Simulation summary

compound & system & method & remark & E$_{seg}$,min (from a bulk Rh interstitial site, negative if bound) [eV] \\
\hline
C at the Σ5 (001) twist GB in fcc Rh & one solute atom per 0.72 nm² & RPBE & the same calculation in r2SCAN missed its lab check & -0.46 \\
N at the Rh(111)/TiN(001) coincidence interface & one solute atom per 1.00 nm², matched at 16:11 surface cells, rotated by 4.3°, TiN strained by 2.4% and -0.8% & DFT (PBEsol) & not checked against measurements; an idealized interface, with no sites tried inside the TiN & -0.84 \\